crystal  case  theory  result
gaseous Si(NH2)  name: amidosilicon  ωB97M-V//ωB97X-D3(BJ)  change in the cation's energy on relaxing from the neutral's geometry -0.06 eV
gaseous CH2(SiMe3)2  name: bis(trimethylsilyl)methane  ωB97M-V//ωB97X-D3(BJ)  change in the cation's energy on relaxing from the neutral's geometry -0.86 eV
gaseous SnCl3(dmae)  name: trichloro(2-dimethylaminoethoxo)tin  ωB97M-V//ωB97X-D3(BJ)  change in the cation's energy on relaxing from the neutral's geometry (the cation is rearranged) -1.86 eV; change in the anion's energy on relaxing from the neutral's geometry -1.37 eV
gaseous Rh(allyl)3  name: tris(allyl)rhodium  ωB97M-V//ωB97X-D3(BJ)  change in the cation's energy on relaxing from the neutral's geometry -0.68 eV